## Ru(0001) slab with H adatoms in threefold fcc sites at full monolayer coverage, surface Ru atom (bonded to 3 H and 9 Ru, and to Hf of the adsorbate; level with the adsorbate-free surface's top heavy atom) beside reacted Hf(OEt)4 (turned into C8H21HfO4 (with H from the slab, on Ru)), coverage 0.63 per nm²
RPBE ΔSCF on r²SCAN+rVV10 geometries results
remark: its lab check passed, but had no case like this; other products may be lower
E_B(Ru 3d5/2) (E_F = 0, calibrated to one experimental line): 279.75 eV
Ru 3d5/2 CLS relative to the substrate component: -0.24 eV